DFT results

formula; space group; case; theory; remark; result
gaseous Co(MeCp)(CO)2; -; name: dicarbonyl(methylcyclopentadienyl)cobalt; PBE0-D3(BJ)//ωB97X-D3(BJ); "not checked against measurements; the double hybrid and the other functionals disagree"; "EA_adiab 0.59 eV; negative-ion vertical detachment energy 1.19 eV"
Al₃Ta; I4/mmm; Alᵢ, Al-Al dumbbell on the Al site, approximately along ⟨001⟩, D0_22 structure; PBEsol + dilute-defect thermodynamics; not checked against measurements; "apparent defect formation energy at 300 °C, stoichiometric composition 4.09 eV; Arrhenius formation energy at 300 °C in Al-rich material (0.2 at.% excess Al) 3.66 eV; Arrhenius formation energy at 300 °C in Ta-rich material (0.2 at.% excess Ta) 4.41 eV"
AlMe2Cl adsorbed on bare C54-TiSi2(001); -; non-dissociative adsorption, θ = 0.64 nm⁻²; rev-vdW-DF2; "not checked against measurements; the thin slab distorts; counts from the monomer, though the vapour can be largely dimers; the surface is metastable, as it has a lower form; at best metastable, as a reacted form is lower in r2SCAN+rVV10"; adsorption energy E_ads (negative = exothermic) -2.06 eV
Ru(PhEt)(chd) adsorbed on Ru(10-15); -; PhEt: ethylbenzene, chd: 1,3-cyclohexadiene; rev-vdW-DF2; "this method missed its lab check; a bond is so stretched that an adsorbate may be little more than its pieces; some starts fell apart, so it may be short-lived"; "E_ads (negative if bound) -5.54 eV; E_f [reference phases: Ru(s), CH₄(g), H₂(g)] 9.31 eV"